CoPt$_{6}$Ni$_{5}$ intermetallic in No. 65, (010) face, 17.1 Å thick by r²SCAN -> electronic DOS in a window of about ±0.2 eV centered on the Fermi energy 1.010 states/eV per atom, spin polarisation near the Fermi level -65.92 %, largest local magnetic moment (spin contribution) 2.237 Bohr magnetons
βII-Li$_{2}$MnSiO$_{4}$, Cu$_{\mathrm{Mn}}$, sublattice concentration 1/4 by HSE (remark: doubtful) -> calculated width of the largest electronic gap close to E$_{F}$ 2.354 eV, calculated HOMO-LUMO gap 1.909 eV, net spin magnetisation per cell 14 Bohr magnetons, largest local magnetic moment (spin contribution) 4.533 Bohr magnetons
MoSn$_{3}$S$_{4}$Te$_{4}$ in No. 8, Mo$_{\mathrm{i}}$ (q = 0), simulation box of 24 atoms by r²SCAN -> electronic DOS in a window of about ±0.4 eV centered on the Fermi energy 0.329 states/eV per atom
Pt$_{2}$Cu$_{4}$Al$_{9}$ intermetallic in No. 146, V$_{\mathrm{Al}}$ (q = 0) (site 5 of 5), simulation box of 30 atoms by HSE -> electronic DOS in a window of about ±0.4 eV centered on the Fermi energy 0.164 states/eV per atom
SiGe$_{2}$N$_{4}$ in No. 11, In$_{\mathrm{Ge}}$ (site 2 of 2), sublattice concentration 1/8 by GGA-PBEsol (remark: doubtful: the moment doesn't fit the electron count, so bands are partly filled on this k-mesh) -> calculated width of the largest electronic gap close to E$_{F}$ 2.474 eV, calculated HOMO-LUMO gap 0.000 eV
indium scandium oxide InSc$_{3}$O$_{6}$ in No. 8, Zn$_{\mathrm{Sc}}$ (site 1 of 3), dopant: Zn, 11.1% by TPSS -> net spin magnetisation per cell 1 Bohr magnetons, largest local magnetic moment (spin contribution) 0.184 Bohr magnetons
CdP2 in Pna21, Ir substituting for Cd, 1 in 16 by r²SCAN -> a-axis length 9.873 Å, b-axis lattice constant 5.405 Å, c-axis lattice parameter 5.165 Å, ⟨d⟩ from the doped site to its 4 NNs 2.305 Å, relative change in volume per atom -1.804 %
CaZnPH(11$\bar{2}$0) slab in No. 186, 4.0 Å thick by HISS -> CBM depth below vacuum 2.08 eV